Simulation summary

a 5-atom Cu cluster on Si(100)-(2×1), with one H on each dimer atom was studied in r2SCAN+rVV10 (remark: this method missed its lab check; reactions weren't searched for, so a lower one may exist), where its energy difference E(surface bonds broken) − E(lowest intact form) equals -0.70 eV. Within r2SCAN+rVV10, Ru_5 cluster on low-cristobalite SiO2(101) with 4.9 single silanol groups per square nanometre (remark: this method missed its lab check; reactions weren't searched for, so a lower one may exist) is found to have an energy difference E(surface bonds broken) − E(lowest intact form) of -1.31 eV. Within r2SCAN+rVV10, a 2-atom Pt cluster on TiN(111), with a full layer of NH in the places of the next N (remark: an idealized termination; this method missed its lab check; reactions weren't searched for, so a lower one may exist) is found to have an energy difference E(surface bonds broken) − E(lowest intact form) of -1.05 eV.